Calculated properties

We ran DFT (PBEsol) on orthorhombic nickel germanide (Pnma) (+3% [001]/[100] shear strain) and found that its average nearest-neighbor distance is 2.324 Å, its minimum distance from Ge to its nearest neighbors is 2.301 Å and its largest Ge–ligand distance in the first coordination shell is 2.522 Å.

When defect chalcopyrite HgGa2S4 (I-4) (+1.5% biaxial strain in the (001) plane, other dimensions held) is calculated with DFT (PBEsol), the average nearest-neighbor distance is 2.331 Å, the minimum distance from Ga to its nearest neighbors is 2.293 Å and the largest Ga–ligand distance in the first coordination shell is 2.296 Å.

We ran DFT (PBE) on Ca2CdGeO5 (Pmm2) (+4.5% shear strain between [100] and [001]) and found that its average nearest-neighbor distance is 1.990 Å, its minimum distance from Cd to its nearest neighbors is 2.104 Å and its largest Cd–ligand distance in the first coordination shell is 2.176 Å.

When monoclinic lithium carbonate (biaxially strained by -2.25% in the (100) plane, cell otherwise fixed) is calculated with DFT (PBE), the average nearest-neighbor distance is 1.487 Å, the minimum distance from Li to its nearest neighbors is 1.875 Å and the largest Li–ligand distance in the first coordination shell is 2.003 Å.